the transition state of the gas-phase ligand exchange SiH(N(CH3)2)3 + BH3 → SiH2(N(CH3)2)2 + BH2N(CH3)2, singlet path by ωB97X-D3(BJ) → forming B–N bond length 1.49 Å, MBO(B···N) for the bond being formed 0.95
the first transition state in the aqueous cleavage of the B-N bond of B(NH2)2-NHB(NH2)2 (a cluster model of boron nitride) by F⁻, 3 further explicit waters, etchant at 1 mol/L, associative path; at this point: B-F forms by B3LYP-D4/C-PCM → interatomic distance r(B-N) for the bond to the departing group 1.465 Å, imaginary frequency (absolute value) 228 cm-1, forming B–F bond distance 1.985 Å, forming bond–leaving group bond angle 101 deg